Q: What does DFT-HSE06 give for the N_{O} defect in rutile germanium dioxide (P42/mnm) (charge 0, spin 1/2, about C2v symmetry, nucleus: Ge with 5 O at 1.88 to 1.89 Å and 1 N at 1.93 Å, 1.93 Å from the atom with the most spin)?
A: The CQ(⁷³Ge) is -15.2 MHz, the EFG asymmetry parameter η is 0.35, the net spin within the atom's Voronoi cell is -0.007 electrons, the s-projected spin magnetization within the atom's PAW sphere is -0.005 electrons and the spin-up minus spin-down p occupation in the atom's PAW sphere is -0.009 electrons.

Task: estimate the PBEsol on HSE06 geometries result for a F_{O}-Ge_{Si} pair in alpha-quartz silica (P3221) (charge 0, spin 1/2, about C1 symmetry, nucleus: Ge with 3 O at 1.75 to 1.77 Å, part of the defect and with the most spin).
Answer: CQ(⁷³Ge) -6.11 MHz and net spin within the atom's Voronoi cell 0.498 electrons

Task: estimate the PBEsol on HSE06 geometries result for a Ge_{Si}-Va_{N} pair in β-silicon nitride (charge 0, spin 1/2, on the N site with 3 Si at a mean 1.73 Å, about Cs symmetry, nucleus: Ge with 3 N at 1.90 to 1.95 Å, part of the defect, 2.71 Å from the atom with the most spin).
Answer: CQ(⁷³Ge) 27.2 MHz and net spin within the atom's Voronoi cell 0.105 electrons